Crystal & Space group & System & Functional & Remark & Result \\
\hline
IrPt₃Si₄ & Pm, no. 6 & +2.4% (010) biaxial strain, out-of-plane dimension fixed & DFT (LDA) & - & density of electronic states g(E) within roughly 0.2 eV on either side of the Fermi level 0.264 states/eV per atom \\
silver antimony ditelluride (AgSbTe₂) & P4/mmm, no. 123 & - & PBEsol+SOC & doubtful & density of electronic states g(E) within roughly 0.2 eV on either side of the Fermi level 0.455 states/eV per atom; mean Fermi speed 5.022 10⁵ m/s \\